Simulation summary

Compound & Symmetry & Case & Theory & Result \\
\hline
Ni$_2$STe & No. 160 & -3.6% (0001) biaxial strain & PBE+D3(BJ) & relative change in the (0001) interplanar spacing 5.322 % \\
AlGa & No. 166 & - & r2SCAN+rVV10 & computed bandgap 0.00 eV \\